Crystal, Symmetry, Functional, Remark, net magnetic moment μ [μB/atom]
LiPF₆, R3̄, r2SCAN, -, 0.00
MnTlF₄, C2/c, r2SCAN+U, the magnetic order is undecided, 0.67